Relaxed structures from a DFT study of rutile TiO2; (100) film strained 25% of the way to the lattice of RuO2

They can include metastable forms, forms that only their symmetry keeps from distorting, and reference structures, such as a clean host or a free molecule. Many lattices were held, and may come from another functional. Learned potentials proposed many of the starting structures, and made any amorphous part.

A crystal, started in the rutile structure (TiO2), relaxed in LDA while clamped as a (100) film:
{"group": "Pnnm", "cell": {"a": 4.521, "b": 4.537, "c": 2.959}, "sites": [["O", "4g", 0.1966, 0.6948, 0], ["Ti", "2d", 0, 0.5, 0.5]]}
